| Formula | Space group | Case | Theory | Result |
|---|---|---|---|---|
| CsMgNpF6 | Imma | neptunium-237 Mössbauer spectra | DFT-r2SCAN | Np isomer shift relative to NpAl2 38 mm/s |
| Li6NpO6 | R-3m | neptunium-237 Mössbauer spectra | DFT-r2SCAN | Np isomer shift relative to NpAl2 -63 mm/s |
| Na4U3NpN8 | R-3m | neptunium-237 Mössbauer spectra | DFT-r2SCAN | Np isomer shift relative to NpAl2 -9 mm/s |
| K2TlNpCl6 | P21/c | neptunium-237 Mössbauer spectra | DFT-r2SCAN | Np isomer shift relative to NpAl2 29 mm/s |
| Li4Sc3NpSe8 | R-3m | 237Np Mössbauer spectrum | DFT-r2SCAN | Np isomer shift relative to NpAl2 18 mm/s |
| NaMnNpBr6 | P-31c | 237Np Mössbauer spectrum | DFT-r2SCAN | Np isomer shift relative to NpAl2 28 mm/s |
| BaInNpO6 | P-31c | neptunium-237 Mössbauer spectra | DFT-r2SCAN | Np isomer shift relative to NpAl2 -81 mm/s; Np quadrupole coupling constant 4.25 mm/s; EFG tensor eigenvalue Vzz for Np 2.17 ×10²¹ V/m²; neptunium electric field gradient (EFG) asymmetry parameter 0.00 |
| ordered K1.5Na0.5NpS3 | C2/m | neptunium-237 Mössbauer spectra | r2SCAN+rVV10 | Np isomer shift relative to NpAl2 -4 mm/s |